First-principles data

Formula & Symmetry & Case & Functional & Result \\
\hline
Pd$_{3}$O$_{8}$ & R$\bar{3}$, rhombohedral & at the lattice parameters of Ni$_{3}$O$_{8}$ & PBEsol+DMFT & max. long-lived d moment (PM state) 0.306 μ_B; largest instantaneous d-shell magnetic moment 1.164 μ_B; quasiparticle mass renormalisation 1.630 \\
Mg$_{2}$AuGaSe$_{4}$ & I$\bar{4}$2m, tetragonal & pressurized to 8 GPa & MS1 & computed bandgap energy 1.60 eV \\